Simulation summary

crystal & symmetry & functional & result \\
\hline
CaLaCu₂O₅ & P4/mmm & r²SCAN & largest spin magnetic moment in an atom-centered sphere 0.56 μB \\
monoclinic double perovskite Sr₂YbNbO₆ & - & r²SCAN & largest spin magnetic moment in an atom-centered sphere 0.94 μB; energy of the lowest competing magnetic order relative to the lowest altermagnetic order -0.7 meV per magnetic atom \\
MgZnNiMnTi₄O₁₂ & P1 & r2SCAN+U & largest spin magnetic moment in an atom-centered sphere 4.11 μB \\
Ag₅PuBr₁₂ & C2/m & r2SCAN+rVV10 & largest spin magnetic moment in an atom-centered sphere 4.14 μB \\
TlSrMnBr5 & C2/c & r2SCAN+U+rVV10 & largest spin magnetic moment in an atom-centered sphere 4.43 μB \\
Fe3Am(BO3)4 & C2 & r2SCAN+U & largest spin magnetic moment in an atom-centered sphere 5.45 μB \\
MoCo₂Zn & P4/mmm & r²SCAN & largest spin magnetic moment in an atom-centered sphere 1.56 μB \\
Sc₂CoPd & P4/mmm & r²SCAN & largest spin magnetic moment in an atom-centered sphere 1.50 μB \\